Simulation summary

[PET-OMat-S (machine-learned potential)] Ce2Ir3PdSi4 (space group No. 115): volume = 17.4 Å³ per atom
[HISS] Cu4Zn3 (space group No. 71), at 5 GPa: volume = 12.3 Å³ per atom
[r2SCAN] PbZr (space group No. 63): volume = 24.8 Å³ per atom
[SevenNet-0 (machine-learned potential)] Al2B2Mn2Ni (space group No. 65) (remark: doubtful: it relaxed to a cell whose proportions differ from the given one's by over 8%): volume = 10.0 Å³ per atom
[PBEsol] CaPdAgSn2 (space group C2): volume = 23.2 Å³ per atom
[r²SCAN+D3(BJ)] CaI6Sr2 (space group No. 12): volume = 44.3 Å³ per atom
[r2SCAN] AlGa3Pt4Sr2 (space group No. 115): volume = 19.5 Å³ per atom
[SevenNet-0 (machine-learned potential)] Ge2O6PbSr (space group No. 225), +1.5% uniaxial strain along [111]: volume = 11.8 Å³ per atom
[LDA] Sn3Y (space group No. 123): volume = 24.3 Å³ per atom
[PBEsol] Mn4SSe3 (space group No. 215) (remark: not the ground state): volume = 23.4 Å³ per atom
[PET-OMat-S (machine-learned potential)] half-Heusler BiErPd: volume = 25.0 Å³ per atom
[PBEsol] CdPPbSb (space group No. 24): volume = 30.8 Å³ per atom